Within DFT-PBEsol, Ga at the Pt position (site 1 of 2) in orthorhombic Fe-Co-Pt-Ni compound Fe4CoPt2Ni [#38] (25% Ga substitution) is found to have a density of states within about 0.4 eV of the Fermi level of 1.034 states/eV per atom, a spin polarisation near the Fermi level of -24.60 %, a net spin moment of the cell of 24.33 μB and a largest spin moment on one atom of 2.485 μB. A (10-10) slab of hexagonal NaNbS2 (sodium niobium sulfide) [#194] (film thickness 5.9 Å) was studied in DFT-PBE, where its ionization energy equals 4.2 eV. Within DFT-PBEsol, a two-dimensional crystal of BP (boron phosphide) is found to have a mean in-plane Young's modulus of the sheet of 136.4 N/m. tetragonal ordered HgSe0.8Te0.2 [#119] was studied in DFT-r2SCAN, where its lattice constant a equals 4.450 Å, its lattice constant c equals 31.13 Å, its density equals 7.793 g/cm³, its mean distance to the nearest neighbour equals 2.703 Å and its shortest distance between two atoms equals 2.688 Å. The (111) surface of L12 MnPt3 [Pm-3m] (9.1 Å film) was studied in DFT-PBEsol, where its density of states within about 0.2 eV of the Fermi level equals 0.966 states/eV per atom, its spin polarisation near the Fermi level equals -0.60 % and its largest spin moment on one atom equals 4.369 μB. A (010) slab of orthorhombic HfSiO4 (hafnium silicate) [#65] (film thickness 6.5 Å) was studied in HSE06@PBE, where its calculated smallest direct gap equals 3.997 eV. Within DFT-PBEsol, MgCdZn2O4 [Amm2] is found to have a mean distance from Cd to its 4 nearest neighbours of 2.165 Å. orthorhombic ordered Hf0.25Ti0.75S2 [#65] was studied in SevenNet-l3i5 (machine-learned potential), where its energy of formation equals -1.2 eV/atom. Within EAM (force field), cubic Al-Co compound AlCo3 [#221] is found to have an elastic Debye temperature of 670.8 K. Within DFT-r2SCAN, Ta at the Ti position in rock salt titanium carbide [#225] (sublattice concentration 1/16) is found to have a substitution energy of 0.1 eV. Within DFT-PBE, a two-dimensional crystal of ordered MoSeTe0.75S0.25 is found to have an energy of formation of -0.5 eV/atom. Within PET-MAD-S 1.6 (machine-learned potential), cubic ordered LaMg0.25Zn0.75 [#229] is found to have a shear modulus (Hill average) of 14.17 GPa, a Young's modulus (Hill average) of 37.92 GPa, a highest zone-centre vibration of the computed cell of 217.7 cm⁻¹, an energy of mixing from LaZn and LaMg in the Pm-3m structure of 31.21 meV/atom, a Poisson's ratio (Hill average) of 0.338 and a longitudinal speed of sound in a polycrystal of 3.143 km/s. Within DFT-PBEsol, TaAl [R-3m] is found to have a density of states within about 0.2 eV of the Fermi level of 0.649 states/eV per atom and a mean Fermi velocity of 4.728 10⁵ m/s. A two-dimensional crystal of hexagonal ordered InSe0.5S0.5 [#186] (1-layer-thick film) was studied in DFT-r2SCAN (remark: doubtful: it includes the strain energy of another functional's geometry), where its energy of formation equals -0.7 eV/atom. A (001) slab of orthorhombic InSe (indium monoselenide) [#58] (film thickness 4.1 Å) was studied in DFT-PBEsol, where its mean distance to the nearest neighbour equals 2.654 Å, its distance between the film's outermost nuclei equals 3.192 Å and its shortest distance between two atoms equals 2.654 Å. A neutral Hf-on-Co antisite in HfCo2 [Fd-3m] (24-atom cell) was studied in DFT-PBEsol, where its mean outward shift of the defect site's first shell of neighbours equals 0.059 Å and its largest shift of a host atom equals 0.110 Å.